Simulation summary

- Y<sub>2</sub>HfTiO<sub>7</sub> (space group Cm), (100) in-plane biaxial strain of +0.5%: PBEsol harmonic mean of the directional hole effective masses 1.496 m_e, strain energy 0.197 meV atom⁻¹, mean in-plane stress (negative in compression) 0.586 GPa